Computed values

crystal & symmetry & system & method & remark & result \\
\hline
formation of HCO* and H* from HCHO* on the Ru(0001) slab with EtCp preadsorbed at a surface density of 1.9 nm⁻² & - & 1.59 nm² of surface per periodic cell & rev-vdW-DF2 & this method missed its lab check on clean surfaces' barriers; the clean surface's cell may differ in width & transition-state energy relative to that on the clean surface, both referenced to the gas phase -0.02 eV \\
a-Y2Si2O7 & - & one N2 molecule, at one cell's bottleneck, in a ring of 2 Y, 3 Si and 5 O atoms, centred 1.74 Å from the nearest atom of the undisturbed glass, closest contact N to O 2.35 Å & rev-vdW-DF2 on r2SCAN+rVV10 geometries & not checked against measurements; a learned potential made the glass; bonds of the glass change; a lower path may be missing & permeation activation energy E_P (maximum along the most favorable pathway through the glass, measured from the free gas) 3.78 eV; diffusion energy barrier ΔE_diff (top of the easiest pathway through the glass, with the lowest-energy site as zero) 3.43 eV \\
F-43m AlP with [Ge_Al] = 1.5×10²¹ cm⁻³ (6.25% of Al sites) & - & regularly spaced neutral dopants, constrained to the pristine r2SCAN cell, no SO coupling & HSE06 on r2SCAN geometries & not checked against measurements; unreliable, as the coarse k-mesh may polarize the carriers falsely & VBM spin splitting (minority − majority) 0.016 eV; conduction band edge spin splitting (minority minus majority) 0.110 eV \\
amorphous In-Zn oxide (In:Zn = 2:1) & - & In atom (bonded to 6 O at 2.11 to 2.51 Å), defect-free, quenched sample 7 & r2SCAN with semicore states & such values missed their lab check, which had only other elements; a learned potential made the glass; the sign means little, as η is near 1 & nuclear quadrupole interaction constant C_Q(¹¹⁵In) 173 MHz \\
HfO2/SiO2 on Si(110) & - & O atom (bonded to 2 Si at 1.62 to 1.63 Å with an angle of 132°; 2.6 Å from the defect's centre; 2.2 Å into the amorphous SiO2 from the SiO2/HfO2 interface nearest the channel's upper face) at an O vacancy (charge 0; 1.0 Å into the amorphous SiO2 from the SiO2/HfO2 interface nearest the channel's upper face) in a stack & PBEsol ΔSCF on HSE06 geometries & atoms' shifts narrowly missed their lab check; one small model of the interface & O 1s core-level shift relative to the same atom in the defect-free structure -0.58 eV; O 1s binding-energy shift excluding final-state screening, vs. the same atom with no defect -0.34 eV; O 1s chemical shift due to final-state effects, relative to the same atom in the defect-free system -0.24 eV \\
single H trapped at an O vacancy in amorphous In–Si–O with an In:Si cation ratio of 14:1 & - & mean over 5 sites with 4 In around the site, Fermi level at the conduction band minimum, against ½O2 and ½H2 & DFT-HSE06 & a learned potential made the glass; not checked against measurements; some of its traps are shallow in r2SCAN, and may ionise in a larger cell; at some sites another trap is over 1 eV lower & formation energy at charge -1 5.02 eV \\
CH3/Al-terminated Al3Ti(110) with an C precoverage of 12.1 nm⁻² & - & 1.4 nm² of surface per periodic cell & rev-vdW-DF2 & the surface itself rearranges; the layer rearranges into a lower form than its reference; the search may have missed a lower arrangement of the layer; may include a further rebuilding of the surface & nearest-neighbour C_ads–Al_surf distance 2.06 Å; maximum C–H bond distance in the adsorbate 1.11 Å \\
a free-standing (001) film of 6 cation layers cut from polar orthorhombic (Pca21) Hf0.5Zr0.5O2 & - & polar axis c, Hf and Zr in alternate planes, 1×2 cell, with 2 × (OH⁻ added on the positive face and H⁺ added on the negative face), doped with 2 Ga for Hf and 1 O vacancy per 53 Å² cell, dopants in the middle layers & PBEsol on r2SCAN+rVV10 geometries & not checked against measurements; the doped film is only metastable; includes a lasting rearrangement of the host; includes a rearrangement of a face & dopant solution energy per Ga atom, β-Ga2O3 consumed and monoclinic HfO2 released 0.601 eV per Ga \\
unsupported 8-cation-layer Hf0.5Zr0.5O2 (001) slab cleaved from the tetragonal P42/nmc phase & - & Miller indices referred to a 3.6 × 3.6 × 5.2 Å cell, alternating Hf and Zr planes, 2 H2O adsorbed per 26 Å² cell on each surface & r2SCAN on r2SCAN+rVV10 geometries & not checked against measurements; it may have no barrier to the lower form; sensitive to the arrangement of H; only metastable & absolute electrostatic potential energy difference between the vacuum regions on either side of the slab 0.83 eV \\
amorphous SiO2 with 4.1 OH per nm² & - & band of the Si-O stretch of O bonded to Ru and Si (the lower in wavenumber of 2 such; one mode per cell) at the reacting site after the step O-H* + O-Ru(EtCp)* → (O)2Ru* + EtCpH (earlier: Ru(EtCp)(dmpd) binds at O-H and loses dmpd as Hdmpd; dmpd = 2,4-dimethylpentadienyl), 1.5 nm² cell & r2SCAN+rVV10 & not checked against measurements; one small patch, and a learned potential made the glass; the product may have lower forms & I_IR per cell (E ⊥ surface) 21 km/mol \\
monoclinic HfO2 & P21/c & Sn on Hf's site next to W on Hf's site, charge -2, spin 1, about C1 symmetry, nucleus: O with 2 Hf at 2.05 to 2.09 Å and 1 W at 2.08 Å, 2.08 Å from the atom with the most spin & r2SCAN on HSE06 geometries & - & ¹⁷O C_Q -2.86 MHz; integrated spin magnetization in the atom's Voronoi volume 0.083 electrons \\
a-InGaO (In:Ga = 1:5) & - & O atom (bonded to 1 In and 3 Ga; to 1 In and 2 Ga without the defect; 2.64 Å from the defect) at an O vacancy with two H 4.0 and 5.8 Å away (charge +2; as one H on metal and a hydroxyl; the missing O was bonded to 3 Ga; the metals nearest to the vacant site are Ga at 2.1 Å, Ga at 2.2 Å, Ga at 2.6 Å, Ga at 2.8 Å and Ga at 3.0 Å) & LAK on r2SCAN geometries & such values missed their lab check; a learned potential made the glass; includes a lasting rearrangement of the glass & C_Q (e²qQ/h) of ¹⁷O 2.17 MHz \\
A-La2O3 & - & C_O, total magnetic moment 2 μB for q = 0 and 1 μB for q = -1 & r2SCAN + one-dimensional multiphonon theory with HSE06 coupling & the host also self-traps holes; from an extrapolated curve; other routes probably dominate; such values missed their lab check badly, and real capture can be far faster & direct nonradiative multiphonon hole capture cross section at T = 300 K, initial charge state -1 1.9e-23 cm² \\
HCO adsorbed on the Mo(321) surface with 1.8 preadsorbed acetylacetonate ligands per nm² & - & 1.67 nm² cell, acac: acetylacetonate & rev-vdW-DF2 & this method missed its lab check on clean surfaces; the layer has a lower arrangement that the search missed; the clean surface's cell may differ in width & change in adsorption energy relative to the clean surface (positive = weaker binding) -0.01 eV \\
clean In-adatom InN(000-1)-(2×2) surface & - & reaction Ga(C2H5)3(g) → Ga(C2H5)2* + C2H5* (dissociative adsorption; Ga(C2H5)2 goes to the N rest atom and C2H5 to the In adatom) at an adatom and the nearest rest atom (bare In and bare N), cell cross-section 1.30 nm² parallel to the surface & r2SCAN+rVV10 & - & R(Ga-N) in the transition-state geometry, new bond 1.95 Å; R(C-In) in the transition-state geometry, new bond 2.52 Å; transition-state interatomic distance of the Ga–C bond broken in the reaction 2.19 Å; lower bound on the imaginary vibrational wavenumber of the transition state 226 cm-1 \\
fluorinated monoclinic ZrO2(-111) surface at a F coverage of 18.0 nm⁻² & - & ligand transfer F* + AlCl2(CH3) → Cl* + AlFCl(CH3), which hands Cl to a top Zr atom (originally bonded to 5 F and 3 O), simulation cell with a 1.33 nm² cross-section parallel to the surface & r2SCAN+rVV10 & not checked against measurements; the starting site has a lower form; the surface is metastable, as it has a lower form & E_ads of the reactant prior to reaction (more negative = stronger binding) -1.42 eV; overall reaction energy, separated reactants to separated products 0.16 eV; energy change from the separated reactants to the products as adsorbed, desorption not included -1.47 eV; energy change on desorption of the gaseous product 1.63 eV \\
amorphous In-Ga-Zn oxide (In:Ga:Zn = 3:2:1) & - & O atom (of a hydroxyl; neighbours In at 2.12 Å (which has 6 O), In at 2.26 Å (6 O); H at 0.976 Å; 0.98 Å from the defect) at interstitial H (charge +1; as a hydroxyl; nearest metals Ga at 2.5 Å, In at 2.6 Å, In at 2.7 Å, In at 2.8 Å and In at 2.8 Å) & HSE06 ΔSCF on r2SCAN geometries & a learned potential made the glass; without the cell's charged background, about 0.2 eV higher per unit of positive charge & core-electron binding energy shift ΔCEBE of O 1s from the O mean in the defect-free film 1.11 eV \\
CH2CCHCC adsorbed on Al/Cu-terminated η2-CuAl(001) (axes b < c < a) & - & - & rev-vdW-DF2 & this method missed its lab check & formation energy relative to CH4(g) and H2(g) 6.68 eV \\
wurtzite AlN co-doped with Mg (8.33% of cation sites) and Si (8.33% of cation sites) & - & (0001) film, -1% biaxial strain, Al40Mg4Si4N48 SQS cell, homogeneous polarization switching via the h-BN-like structure & DFT-PBEsol & not checked against measurements & ferroelectric switching energy barrier 459.3 meV per formula unit; energy of the polarization-reversed state with respect to the starting state, for a fixed dopant arrangement 2.0 meV per formula unit; spontaneous polarization P_s (half the switched charge along c) 139.0 μC cm⁻² \\
Si & Fd-3m & substitutional Ge on the Si site at a perfect screw dislocation, Burgers vector 1/2⟨110⟩, line along ⟨110⟩, core structure: glide set, reconstructed with a double period, one defect per 15.4 Å of line & DFT-r2SCAN & this method missed its lab check & binding energy to the dislocation in charge state 0 (positive = attractive) 0.06 eV \\
the reaction Al(CH3)3* → Al(CH3)2* + CH3* on Al/Co-terminated CoAl(110) precovered with 3.3 CH2CHCH2 per nm² & - & 0.91 nm² cell & r2SCAN+rVV10//rev-vdW-DF2 & this method puts whole depositions too far uphill; the slab's lower magnetic state isn't used & ΔE_rxn (species adsorbed separately) -1.01 eV \\
CMo & P-6m2 & F_i, competing low-energy geometry, F_C plus the kicked-out C in an off-lattice position, F coordination: 6 Mo + 3 C, d(F–nearest ideal C site) = 0.43 Å & DFT-r2SCAN & - & nearest F–Mo separation 2.03 Å; nearest F–C separation 2.26 Å \\
C on Ga's site near the interface of Al2O3 on GaN(0001) & - & 1.3 Å into the GaN from interface 1, the Ga face, (0001), of GaN against Al2O3 & HISS & one site in one model; the same calculation in HSE06 missed its lab check & ε(+1/0) − E_VBM, GaN 3.00 eV \\
Al4Sb3As & P-43m & Au on Al's site, an ordered alloy, in the growth that favours it most, with chemical potentials relative to the elements of -0.42 eV for Au and -0.48 eV for Al & r2SCAN+rVV10 with HSE06 band edges & not checked against measurements & charge-state 0 formation energy (E_F at the VB maximum) 2.03 eV; charge-state -1 formation energy (E_F at the VB maximum) 2.57 eV; charge-state -2 formation energy (E_F at the VB maximum) 3.59 eV; defect formation energy with E_F halfway between the VBM and CBM 1.86 eV \\